DFT results

- silicon (111) surface terminated with one OH group per outermost atom, band of the bend of OH bonded to Si (5 modes per cell) at the reacting site before the step O-H* + MoO2Cl2 → O-MoO2Cl* + HCl, 1.2 nm² cell: DFT-PBEsol (remark: not checked against measurements; an idealized termination; rough, from few k-points) in-plane IR intensity per cell (x + y) 420 km/mol
- α-cristobalite SiO2(101) with 4.9 single silanols per nm², band of the symmetric C-H stretch of CH2 bonded to two C (mixed with the C-H stretch of CH2 bonded to two C; the lower in wavenumber of 2 such; one mode per cell) at the reacting site after the step O-H* + Ir(EtCp)(cod) → O-Ir(cod)* + EtCpH (cod = 1,5-cyclooctadiene), 1.6 nm² cell: r2SCAN+rVV10 (remark: not checked against measurements; the product may have lower forms) IR intensity per cell from the dynamic dipole normal to the surface 24 km/mol